Simulation summary

IrSi (Pnma), jump of one host Si atom into a neighboring Si vacancy, 3.61 Å jump with fractional vector 0.14, -0.5, -0.5 by LAK + a wind-force scattering model (remark: the same calculation in r2SCAN missed its lab check; the crystal distorts easily, so it may depend on the cell; may depend on the cell's size; its sign is often wrong in transition metals) → wind effective valence times resistivity, K, with the current parallel to the atomic jump (negative sign for a wind force along the electron flow) 327 micro-ohm cm
W (Im-3m), jump of one solute Mn atom into a neighboring W vacancy, 2.74 Å jump with fractional vector 0.5, 0.5, 0.5 by r²SCAN + a wind-force scattering model (remark: this method missed its lab check; its sign is often wrong in transition metals) → wind effective valence times resistivity, K, with the current parallel to the atomic jump (negative sign for a wind force along the electron flow) -98 micro-ohm cm
Al6Re (No. 63), vacancy-mediated Al self-diffusion jump, 2.66 Å jump with fractional vector 0.35, 0, 0, from the 8e Al site to an equivalent one by PBEsol + a wind-force scattering model (remark: the same calculation in r2SCAN missed its lab check; its sign is often wrong in transition metals) → wind effective valence times resistivity, K, with the current parallel to the atomic jump (negative sign for a wind force along the electron flow) 53 micro-ohm cm
Mo (Im-3m), jump of one solute Fe atom into a neighboring Mo vacancy, 2.73 Å jump with fractional vector 0.5, 0.5, 0.5 by r²SCAN + a wind-force scattering model (remark: this method missed its lab check; the calculated sign isn't robust; its sign is often wrong in transition metals) → wind effective valence times resistivity, K, with the current parallel to the atomic jump (negative sign for a wind force along the electron flow) -30 micro-ohm cm
Al3Ta (No. 139), vacancy-mediated Al self-diffusion jump, 2.71 Å jump with fractional vector -0.5, -0.5, 0, from the 4d Al site to an equivalent one, D022 structure by r²SCAN + a wind-force scattering model (remark: this method missed its lab check; may be far off, as the crystal has few carriers; its sign is often wrong in transition metals) → wind effective valence times resistivity, K, with the current parallel to the atomic jump (negative sign for a wind force along the electron flow) -83 micro-ohm cm
Ru (P63/mmc), jump of one solute Ga atom into a neighboring Ru vacancy, 2.64 Å jump with fractional vector 0.33, 0.67, 0.5 by PBEsol + a wind-force scattering model (remark: the same calculation in r2SCAN missed its lab check; its sign is often wrong in transition metals) → wind effective valence times resistivity, K, with the current parallel to the atomic jump (negative sign for a wind force along the electron flow) 68 micro-ohm cm
Al (No. 225), exchange of a solute Ni atom with a neighboring Al vacancy, 2.83 Å jump with fractional vector 0, 0.5, 0.5 by PBEsol + a wind-force scattering model (remark: the same calculation in r2SCAN missed its lab check) → wind effective valence times resistivity, K, with the current parallel to the atomic jump (negative sign for a wind force along the electron flow) -268 micro-ohm cm
Al3Ru2 (No. 139), vacancy-mediated Al self-diffusion jump, 2.7 Å jump with fractional vector -0.5, -0.5, -0.11, from the 4e Al site to an equivalent one by RPBE + a wind-force scattering model (remark: the same calculation in r2SCAN missed its lab check; its sign is often wrong in transition metals) → wind effective valence times resistivity, K, with the current parallel to the atomic jump (negative sign for a wind force along the electron flow) -115 micro-ohm cm
Ni2Si (No. 62), vacancy-mediated Ni self-diffusion jump, 2.54 Å jump with fractional vector -0.29, -0.5, 0.15, from the 4c Ni site whose nearest neighbor is Si at 2.32 Å to the 4c Ni site whose nearest neighbor is Si at 2.29 Å by r²SCAN + a wind-force scattering model (remark: this method missed its lab check; its sign is often wrong in transition metals) → wind effective valence times resistivity, K, with the current parallel to the atomic jump (negative sign for a wind force along the electron flow) -138 micro-ohm cm, electromigration wind-force coefficient K, Z*_wind × ρ, with j ∥ a (negative = force in the direction of electron flow) -106 micro-ohm cm, electron-wind coefficient K = Z*_wind ρ for current along b (negative for a push along the electron flow) -169 micro-ohm cm, wind effective valence multiplied by resistivity, K, for current flow parallel to c (negative sign for a wind force along the electron flow) -99 micro-ohm cm
Rh (Fm-3m), jump of one solute Sb atom into a neighboring Rh vacancy, 2.69 Å jump with fractional vector 0, 0.5, 0.5 by RPBE + a wind-force scattering model (remark: the same calculation in r2SCAN missed its lab check; its sign is often wrong in transition metals) → wind effective valence times resistivity, K, with the current parallel to the atomic jump (negative sign for a wind force along the electron flow) 84 micro-ohm cm
Mo5Si3 (No. 140), vacancy-mediated Si self-diffusion jump, 3.33 Å jump with fractional vector 0.17, -0.17, -0.5, from the 8h Si site to an equivalent one by LAK + a wind-force scattering model (remark: the same calculation in r2SCAN missed its lab check; the calculated sign isn't robust; its sign is often wrong in transition metals) → wind effective valence times resistivity, K, with the current parallel to the atomic jump (negative sign for a wind force along the electron flow) 1 micro-ohm cm
Ir (No. 225), exchange of a solute Ge atom with a neighboring Ir vacancy, 2.72 Å jump with fractional vector 0, 0.5, 0.5 by LAK + a wind-force scattering model (remark: the same calculation in r2SCAN missed its lab check; its sign is often wrong in transition metals) → wind effective valence times resistivity, K, with the current parallel to the atomic jump (negative sign for a wind force along the electron flow) 40 micro-ohm cm
Cu2Al3 (P-3m1), jump of one host Cu atom into a neighboring Cu vacancy, 4.14 Å jump with fractional vector 0.33, 0.67, -0.68 by LAK + a wind-force scattering model (remark: the same calculation in r2SCAN missed its lab check; the jump passes through an intermediate minimum) → wind effective valence times resistivity, K, with the current parallel to the atomic jump (negative sign for a wind force along the electron flow) -82 micro-ohm cm
OsSi (No. 221), vacancy-mediated Si self-diffusion jump, 2.94 Å jump with fractional vector 1, 0, 0 by LAK + a wind-force scattering model (remark: the same calculation in r2SCAN missed its lab check; the scattering model may not suit this case; the calculated sign isn't robust; its sign is often wrong in transition metals) → wind effective valence times resistivity, K, with the current parallel to the atomic jump (negative sign for a wind force along the electron flow) -25 micro-ohm cm
Nb (No. 229), exchange of a solute Zn atom with a neighboring Nb vacancy, 2.86 Å jump with fractional vector 0.5, 0.5, 0.5 by PBEsol + a wind-force scattering model (remark: the same calculation in r2SCAN missed its lab check; its sign is often wrong in transition metals) → wind effective valence times resistivity, K, with the current parallel to the atomic jump (negative sign for a wind force along the electron flow) 47 micro-ohm cm
RhSi (No. 62), vacancy-mediated Rh self-diffusion jump, 2.84 Å jump with fractional vector -0.5, 0, -0.1 by r²SCAN + a wind-force scattering model (remark: this method missed its lab check; may be far off, as the crystal has few carriers; the calculated sign isn't robust; its sign is often wrong in transition metals) → wind effective valence times resistivity, K, with the current parallel to the atomic jump (negative sign for a wind force along the electron flow) -13 micro-ohm cm, electromigration wind-force coefficient K, Z*_wind × ρ, with j ∥ a (negative = force in the direction of electron flow) -90 micro-ohm cm